Relaxed structures from a DFT study of Ni on Ga's site at the As core of the Lomer edge dislocation in GaAs (F-43m)

They can include metastable forms and reference structures, such as a clean host or a free molecule. Learned potentials proposed many of the starting structures, and made any amorphous part.

The defect in the dipole's cell (As280Ga279Ni, charge -3), relaxed in r2SCAN:
560
Lattice="19.9079 -20.1493 -2.0116 19.9108 20.1493 1.9971 0 0 16.0337" pbc="T T T"
Ga 19.952 -17.997 -0.007
As 22.049 -16.559 -0.007
As 18.085 -16.494 -0.007
Ga 24.444 -12.275 -0.007
Ga 20.452 -12.24 -0.007
Ga 16.549 -12.144 -0.005
Ga 12.63 -11.987 -0.004
As 26.518 -10.878 -0.006
As 18.535 -10.752 -0.006
As 22.463 -10.803 -0.007
As 10.614 -10.678 -0.003
As 14.638 -10.682 -0.005
Ga 8.63 -6.677 -0.003
Ga 12.6 -6.676 -0.004
Ga 16.504 -6.562 -0.005
Ga 20.386 -6.467 -0.006
Ga 24.418 -6.447 -0.006
Ga 28.564 -6.322 -0.013
Ga 32.487 -6.323 -0.016
As 10.614 -5.365 -0.003
As 6.724 -5.225 -0.002
As 14.506 -5.225 -0.004
As 18.362 -5.036 -0.006
As 22.334 -5.022 -0.004
As 26.391 -4.97 0.005
As 34.658 -4.97 0.002
Ga 9.398 -1.238 -0.003
Ga 11.832 -1.239 -0.003
Ga 5.55 -0.819 -0.001
Ga 15.679 -0.819 -0.005
Ga 1.533 -0.736 0.002
Ga 19.697 -0.736 -0.004
Ga 23.747 -0.687 0.003
Ga 37.302 -0.687 -0.003
Ga 27.839 -0.708 0.083
Ga 33.215 -0.707 0.078
As 30.526 -4.747 0.177
As 19.553 -19.396 1.997
Ga 18.302 -15.087 1.998
Ga 22.264 -15.135 1.996
As 20.337 -13.662 1.998
As 24.352 -13.732 1.996
As 16.475 -13.521 1.999
Ga 18.54 -9.357 1.998
Ga 22.476 -9.353 1.996
Ga 26.532 -9.37 1.995
Ga 30.524 -9.373 1.994
Ga 10.615 -9.336 2.001
Ga 14.63 -9.336 1.999
As 8.604 -8.02 2.002
As 12.624 -8.019 2
As 16.581 -7.933 1.999
As 20.48 -7.896 1.997
As 24.481 -7.919 1.996
As 28.521 -7.852 1.995
Ga 10.615 -4.031 2.001
Ga 6.84 -3.862 2.002
Ga 14.39 -3.862 2
Ga 18.169 -3.619 1.998
Ga 22.158 -3.578 1.997
Ga 26.322 -3.466 1.995
Ga 34.728 -3.465 1.992
Ni 30.526 -3.32 1.994
As 8.79 -2.515 2.001
As 12.439 -2.516 2.001
As 5.117 -2.213 2.003
As 16.112 -2.212 1.999
As 20.055 -2.144 1.998
As 24.083 -2.111 1.996
As 28.418 -2.149 1.997
As 32.631 -2.148 1.99
As 36.967 -2.11 1.991
Ga 8.185 1.913 2.002
Ga 13.045 1.913 2
Ga 4.057 2.103 2.004
Ga 17.175 2.104 1.998
Ga 21.188 2.151 1.998
Ga 25.107 2.206 1.996
Ga 35.944 2.208 1.991
Ga 28.794 2.652 1.994
Ga 32.257 2.653 1.993
As 10.615 3.108 2.002
As 6.244 3.47 2.003
As 14.987 3.47 2
As 19.091 3.59 1.999
As 23.055 3.654 1.997
As 26.771 3.92 1.995
As 34.28 3.922 1.993
As 30.525 4.259 1.994
Ga 8.607 7.729 2.002
Ga 12.625 7.729 2.001
Ga 16.696 7.874 2
Ga 20.688 7.909 1.998
Ga 24.591 8.004 1.996
Ga 28.51 8.161 1.994
As 10.616 9.249 2.004
As 14.622 9.271 2.003
As 18.677 9.345 2
As 22.605 9.397 1.996
As 26.502 9.467 1.995
Ga 24.636 13.587 1.996
Ga 16.723 13.702 2.001
Ga 20.755 13.682 1.999
As 18.806 15.127 2.001
As 22.778 15.113 1.997
As 30.522 -4.747 3.811
Ga 27.837 -0.707 3.909
Ga 33.211 -0.708 3.904
Ga 19.948 -17.999 3.999
As 22.046 -16.56 4
As 18.08 -16.498 4.003
Ga 24.444 -12.275 3.999
Ga 20.452 -12.24 4.002
Ga 16.548 -12.144 4.002
Ga 12.63 -11.987 4.003
As 26.517 -10.878 3.996
As 18.535 -10.752 4.003
As 22.463 -10.804 4
As 10.614 -10.678 4.005
As 14.638 -10.682 4.004
Ga 8.63 -6.677 4.006
Ga 12.6 -6.676 4.004
Ga 16.504 -6.562 4.003
Ga 20.385 -6.467 4
Ga 24.417 -6.447 3.997
Ga 28.562 -6.322 4.003
Ga 32.485 -6.322 3.999
As 10.614 -5.365 4.005
As 6.724 -5.225 4.006
As 14.506 -5.225 4.004
As 18.361 -5.036 4.001
As 22.334 -5.022 3.998
As 26.39 -4.97 3.985
As 34.657 -4.97 3.982
Ga 9.398 -1.238 4.005
Ga 11.832 -1.239 4.005
Ga 5.55 -0.819 4.007
Ga 15.679 -0.819 4.002
Ga 1.533 -0.736 4.006
Ga 19.697 -0.736 4
Ga 23.747 -0.687 3.99
Ga 37.303 -0.686 3.985
As 7.75 0.53 4.006
As 13.479 0.53 4.003
As 3.678 0.699 4.008
As 17.552 0.699 4.002
As 21.586 0.752 4.001
As 25.629 0.835 3.994
As 35.423 0.836 3.988
As 29.28 1.305 3.992
As 31.768 1.305 3.99
Ga 10.616 4.64 4.005
Ga 6.409 4.916 4.007
Ga 14.823 4.916 4.004
Ga 18.876 5.014 4.002
Ga 22.839 5.061 4.002
Ga 26.679 5.293 3.996
Ga 34.371 5.293 3.994
Ga 30.526 5.559 3.995
As 8.584 6.218 4.006
As 12.648 6.217 4.005
As 16.788 6.416 4.004
As 20.803 6.487 4.003
As 24.665 6.628 4
As 28.517 6.828 3.999
As 32.534 6.829 3.997
Ga 14.609 10.779 4.004
Ga 18.664 10.796 4.003
Ga 22.601 10.793 4
Ga 26.51 10.813 3.999
As 16.66 12.23 4.003
As 24.559 12.216 4
As 12.619 12.297 4.004
As 20.66 12.253 4.002
Ga 22.971 16.53 4.001
Ga 18.984 16.571 4.002
As 21.086 18.006 4.001
Ga 30.523 -3.455 5.928
As 19.546 -19.4 6.004
Ga 18.299 -15.09 6.007
Ga 22.261 -15.137 6.004
As 20.334 -13.664 6.006
As 24.349 -13.735 6.002
As 16.474 -13.521 6.007
Ga 18.538 -9.357 6.007
Ga 22.473 -9.355 6.003
Ga 26.521 -9.387 6.003
Ga 30.525 -9.398 6.008
Ga 10.615 -9.335 6.009
Ga 14.629 -9.335 6.008
As 8.604 -8.019 6.01
As 12.624 -8.019 6.008
As 16.58 -7.933 6.007
As 20.478 -7.896 6.005
As 24.478 -7.922 6
As 28.518 -7.879 5.991
Ga 10.615 -4.031 6.009
Ga 6.84 -3.862 6.01
Ga 14.39 -3.862 6.008
Ga 18.169 -3.621 6.005
Ga 22.15 -3.588 6
Ga 26.256 -3.521 5.987
Ga 34.792 -3.521 5.983
As 8.79 -2.514 6.009
As 12.439 -2.515 6.009
As 5.116 -2.213 6.011
As 16.113 -2.213 6.006
As 20.056 -2.145 6.004
As 24.074 -2.114 5.997
As 36.974 -2.113 5.991
As 28.246 -2.031 5.983
As 32.802 -2.031 5.979
Ga 8.184 1.913 6.01
Ga 13.047 1.913 6.008
Ga 4.054 2.103 6.012
Ga 17.177 2.103 6.006
Ga 21.192 2.15 6.003
Ga 25.115 2.202 5.99
Ga 35.935 2.203 5.984
Ga 28.79 2.654 5.982
Ga 32.259 2.653 5.98
As 10.615 3.108 6.009
As 6.242 3.47 6.01
As 14.988 3.469 6.007
As 19.094 3.589 6.006
As 23.06 3.651 6.008
As 26.77 3.923 6.002
As 34.279 3.922 5.999
As 30.525 4.257 5.997
Ga 8.607 7.729 6.01
Ga 12.625 7.729 6.009
Ga 16.696 7.874 6.007
Ga 20.689 7.908 6.006
Ga 24.592 8.004 6.004
Ga 28.51 8.162 6.002
As 10.616 9.249 6.007
As 14.623 9.271 6.005
As 18.677 9.345 6.007
As 22.605 9.397 6.005
As 26.502 9.467 6.004
Ga 24.636 13.587 6.004
Ga 16.723 13.702 6.005
Ga 20.755 13.682 6.005
As 18.806 15.128 6.003
As 22.778 15.113 6.004
Ga 19.944 -18.003 8.009
As 22.041 -16.562 8.008
As 18.072 -16.506 8.009
Ga 24.439 -12.283 8.008
Ga 20.451 -12.241 8.009
Ga 16.546 -12.145 8.011
Ga 12.629 -11.988 8.012
As 26.512 -10.889 8.005
As 18.533 -10.753 8.011
As 22.462 -10.805 8.007
As 10.614 -10.678 8.013
As 14.636 -10.682 8.012
Ga 8.63 -6.676 8.014
Ga 12.599 -6.676 8.012
Ga 16.504 -6.562 8.012
Ga 20.382 -6.47 8.009
Ga 24.401 -6.463 8.006
Ga 28.489 -6.4 8.006
Ga 32.561 -6.4 8.004
As 10.614 -5.365 8.013
As 6.724 -5.225 8.014
As 14.505 -5.225 8.012
As 18.361 -5.036 8.01
As 22.331 -5.023 8.007
As 26.375 -4.978 8.002
As 34.673 -4.978 7.998
As 30.524 -4.883 8
Ga 9.397 -1.238 8.013
Ga 11.833 -1.238 8.013
Ga 5.547 -0.82 8.015
Ga 15.682 -0.82 8.011
Ga 1.529 -0.739 8.015
Ga 19.702 -0.739 8.009
Ga 23.746 -0.703 8.003
Ga 27.83 -0.65 7.986
Ga 33.219 -0.651 7.982
Ga 37.304 -0.702 7.997
As 7.748 0.529 8.014
As 13.481 0.529 8.011
As 3.673 0.697 8.016
As 17.557 0.697 8.009
As 21.593 0.749 8.008
As 25.628 0.824 8.002
As 35.422 0.825 7.996
As 29.28 1.333 8.002
As 31.769 1.333 8.001
Ga 10.616 4.637 8.013
Ga 6.406 4.914 8.015
Ga 14.826 4.913 8.011
Ga 18.879 5.012 8.01
Ga 22.842 5.058 8.011
Ga 26.68 5.294 8.004
Ga 34.37 5.294 8.001
Ga 30.525 5.558 8
As 8.582 6.214 8.012
As 12.649 6.213 8.011
As 16.79 6.414 8.01
As 20.806 6.485 8.011
As 24.665 6.628 8.008
As 28.518 6.828 8.006
As 32.533 6.829 8.004
Ga 14.62 10.763 8.011
Ga 18.668 10.793 8.01
Ga 22.602 10.792 8.009
Ga 26.511 10.813 8.008
As 16.662 12.226 8.007
As 24.56 12.216 8.008
As 12.622 12.272 8
As 20.661 12.253 8.009
Ga 22.971 16.528 8.008
Ga 18.99 16.561 8.006
As 21.085 18.005 8.007
As 19.546 -19.4 10.015
Ga 18.298 -15.09 10.012
Ga 22.26 -15.139 10.013
As 20.334 -13.664 10.012
As 24.347 -13.738 10.012
As 16.474 -13.521 10.015
Ga 18.537 -9.358 10.015
Ga 22.468 -9.359 10.013
Ga 26.509 -9.402 10.012
Ga 10.615 -9.335 10.018
Ga 14.628 -9.336 10.016
As 8.604 -8.019 10.018
As 12.624 -8.019 10.017
As 16.58 -7.933 10.016
As 20.477 -7.896 10.014
As 24.475 -7.926 10.012
As 28.509 -7.895 10.011
Ga 10.615 -4.031 10.018
Ga 6.84 -3.862 10.018
Ga 14.39 -3.862 10.017
Ga 18.17 -3.622 10.015
Ga 22.148 -3.593 10.013
Ga 26.245 -3.531 10.012
Ga 34.804 -3.532 10.009
Ga 30.525 -3.406 10.01
As 8.79 -2.514 10.017
As 12.439 -2.515 10.018
As 5.115 -2.214 10.02
As 16.114 -2.213 10.015
As 20.057 -2.145 10.015
As 24.074 -2.117 10.014
As 36.975 -2.117 10.007
As 28.235 -2.027 10.012
As 32.815 -2.028 10.009
Ga 8.182 1.911 10.019
Ga 13.049 1.911 10.016
Ga 4.05 2.101 10.02
Ga 17.181 2.101 10.014
Ga 21.196 2.146 10.014
Ga 25.129 2.196 10.014
Ga 35.921 2.196 10.007
Ga 28.793 2.663 10.012
Ga 32.258 2.663 10.009
As 10.615 3.105 10.017
As 6.239 3.468 10.018
As 14.991 3.467 10.015
As 19.098 3.587 10.014
As 23.068 3.642 10.014
As 26.771 3.926 10.012
As 34.279 3.926 10.009
As 30.525 4.266 10.01
Ga 8.603 7.718 10.019
Ga 12.63 7.717 10.018
Ga 16.701 7.867 10.015
Ga 20.69 7.908 10.014
Ga 24.594 8.004 10.013
Ga 28.511 8.161 10.011
As 10.616 9.233 10.017
As 14.627 9.26 10.013
As 18.678 9.343 10.014
As 22.607 9.397 10.013
As 26.504 9.466 10.012
Ga 24.637 13.587 10.012
Ga 16.74 13.686 10.013
Ga 20.758 13.679 10.013
As 18.809 15.126 10.012
As 22.779 15.113 10.013
Ga 19.947 -18 12.021
As 22.045 -16.561 12.018
As 18.079 -16.497 12.016
Ga 24.439 -12.282 12.017
Ga 20.45 -12.242 12.017
Ga 16.547 -12.145 12.02
Ga 12.63 -11.987 12.022
As 26.512 -10.889 12.018
As 18.534 -10.752 12.019
As 22.461 -10.806 12.017
As 10.614 -10.678 12.022
As 14.637 -10.682 12.02
Ga 8.63 -6.676 12.023
Ga 12.6 -6.676 12.021
Ga 16.504 -6.562 12.02
Ga 20.382 -6.47 12.019
Ga 24.401 -6.463 12.019
Ga 28.489 -6.4 12.017
Ga 32.561 -6.4 12.015
As 10.614 -5.365 12.022
As 6.724 -5.225 12.023
As 14.506 -5.225 12.021
As 18.361 -5.036 12.019
As 22.331 -5.024 12.02
As 26.375 -4.978 12.023
As 34.674 -4.979 12.019
As 30.525 -4.883 12.021
Ga 9.397 -1.238 12.022
Ga 11.833 -1.238 12.022
Ga 5.547 -0.82 12.024
Ga 15.682 -0.82 12.02
Ga 1.529 -0.739 12.026
Ga 19.701 -0.739 12.02
Ga 23.746 -0.702 12.024
Ga 27.83 -0.651 12.039
Ga 33.22 -0.651 12.035
Ga 37.304 -0.702 12.018
As 7.748 0.529 12.024
As 13.481 0.529 12.021
As 3.673 0.697 12.025
As 17.557 0.697 12.019
As 21.592 0.749 12.02
As 25.629 0.824 12.025
As 35.422 0.825 12.018
As 29.281 1.332 12.02
As 31.77 1.333 12.018
Ga 10.616 4.633 12.022
Ga 6.404 4.911 12.023
Ga 14.827 4.91 12.02
Ga 18.88 5.01 12.019
Ga 22.842 5.058 12.017
Ga 26.681 5.293 12.02
Ga 34.37 5.294 12.017
Ga 30.526 5.557 12.021
As 8.581 6.209 12.022
As 12.65 6.208 12.021
As 16.792 6.411 12.019
As 20.806 6.484 12.017
As 24.666 6.627 12.017
As 28.518 6.828 12.016
As 32.533 6.829 12.015
Ga 10.616 10.738 12.022
Ga 14.632 10.747 12.02
Ga 18.672 10.789 12.019
Ga 22.603 10.792 12.017
Ga 26.511 10.813 12.016
As 16.666 12.222 12.02
As 24.56 12.216 12.016
As 12.632 12.254 12.021
As 20.663 12.252 12.018
Ga 22.971 16.527 12.018
Ga 18.993 16.556 12.019
As 21.083 18.004 12.018
As 19.552 -19.397 14.023
Ga 18.302 -15.087 14.022
Ga 22.263 -15.136 14.022
As 20.337 -13.662 14.022
As 24.35 -13.734 14.022
As 16.475 -13.521 14.024
Ga 18.539 -9.357 14.024
Ga 22.473 -9.356 14.022
Ga 26.521 -9.387 14.021
Ga 30.524 -9.398 14.013
Ga 10.615 -9.336 14.026
Ga 14.629 -9.336 14.024
As 8.604 -8.02 14.027
As 12.624 -8.019 14.025
As 16.581 -7.933 14.024
As 20.479 -7.896 14.024
As 24.478 -7.923 14.025
As 28.518 -7.878 14.032
Ga 10.615 -4.031 14.026
Ga 6.84 -3.862 14.027
Ga 14.39 -3.862 14.025
Ga 18.17 -3.621 14.024
Ga 22.151 -3.588 14.027
Ga 26.257 -3.521 14.037
Ga 34.793 -3.521 14.034
As 8.79 -2.514 14.026
As 12.439 -2.515 14.026
As 5.116 -2.213 14.029
As 16.114 -2.213 14.024
As 20.056 -2.145 14.025
As 24.074 -2.113 14.03
As 36.974 -2.113 14.024
As 28.247 -2.031 14.042
As 32.803 -2.031 14.039
Ga 8.184 1.912 14.028
Ga 13.047 1.912 14.025
Ga 4.053 2.102 14.03
Ga 17.178 2.102 14.024
Ga 21.192 2.15 14.025
Ga 25.116 2.201 14.038
Ga 35.935 2.204 14.03
Ga 28.792 2.653 14.041
Ga 32.261 2.654 14.038
As 10.615 3.106 14.027
As 6.241 3.468 14.028
As 14.989 3.468 14.025
As 19.094 3.589 14.024
As 23.06 3.65 14.021
As 26.771 3.922 14.022
As 34.28 3.924 14.019
As 30.526 4.258 14.024
Ga 8.603 7.718 14.026
Ga 12.63 7.717 14.024
Ga 16.701 7.866 14.024
Ga 20.69 7.907 14.022
Ga 24.592 8.004 14.021
Ga 28.51 8.162 14.021
As 10.616 9.233 14.027
As 14.627 9.26 14.027
As 18.679 9.342 14.024
As 22.606 9.397 14.021
As 26.502 9.467 14.02
Ga 24.637 13.587 14.021
Ga 16.74 13.685 14.027
Ga 20.758 13.679 14.024
As 18.809 15.126 14.025
As 22.779 15.113 14.022
Ga 30.526 -3.456 14.092
As 7.75 0.529 16.032
As 13.479 0.53 16.03
As 3.677 0.699 16.034
As 17.552 0.699 16.028
As 21.586 0.753 16.027
As 25.628 0.834 16.033
As 35.423 0.838 16.027
As 29.284 1.304 16.031
As 31.772 1.306 16.029
Ga 10.616 4.637 16.031
Ga 6.407 4.914 16.032
Ga 14.825 4.914 16.029
Ga 18.877 5.013 16.028
Ga 22.839 5.061 16.026
Ga 26.679 5.292 16.027
Ga 34.371 5.293 16.025
Ga 30.526 5.559 16.026
As 8.583 6.214 16.033
As 12.648 6.214 16.032
As 16.789 6.415 16.03
As 20.803 6.487 16.027
As 24.665 6.628 16.025
As 28.517 6.828 16.024
As 32.534 6.829 16.022
Ga 14.62 10.762 16.029
Ga 18.668 10.792 16.028
Ga 22.602 10.792 16.026
Ga 26.511 10.813 16.025
As 16.663 12.226 16.033
As 24.56 12.216 16.025
As 12.623 12.271 16.041
As 20.661 12.253 16.028
Ga 22.971 16.528 16.027
Ga 18.991 16.561 16.032
As 21.085 18.005 16.028
